Calculated properties

RPBE at r2SCAN's lattice run on AlN, H_i-H_i complex, q = 0, C3v finished: d(H–H) at the defect = 0.746 angstrom
optB88-vdW//rev-vdW-DF2 run on an adlayer of dmbd on Ru(0001), 1.02 nm² cell, dmbd: 2,3-dimethylbutadiene (remark: not checked against measurements) finished: average adsorption energy per adsorbate at a coverage of 1.0 nm⁻² (negative if bound) = -2.28 eV, average adsorption energy per adsorbate at a coverage of 2.0 nm⁻² (negative if bound) = -2.08 eV, average adsorption energy per adsorbate at a coverage of 2.9 nm⁻² (negative if bound) = -1.76 eV